Computed values

Hf on a lattice site (Hf_V) in V (vanadium) in #229 (1 of 32 replaced) was studied in GGA-PBE, where its unit-cell edge length a equals 3.015 Å, its mean distance between the dopant and its 8 nearest neighbours equals 2.724 Å and its relative change in volume per atom equals 1.935 %. Within r²SCAN, Cl substituting for Se (ClSe) in chalcopyrite copper aluminum diselenide (1 of 16 replaced) is found to have a unit-cell edge length a of 5.641 Å, a unit-cell edge length c of 11.01 Å, a mean distance between the dopant and its 4 nearest neighbours of 3.016 Å and a relative change in volume per atom of 1.373 %. Sn substituting for Ti in tetragonal SrTiO3 in I4/mcm (1 in 8) was studied in GGA-PBEsol, where its unit-cell edge length a equals 5.517 Å, its unit-cell edge length c equals 7.874 Å, its mean distance between the dopant and its 6 nearest neighbours equals 2.032 Å and its relative change in volume per atom equals 1.522 %. ZrHfPb2O6 in #160 was studied in GGA-PBE, where its unit-cell edge length a equals 5.914 Å and its unit-cell edge length c equals 14.75 Å.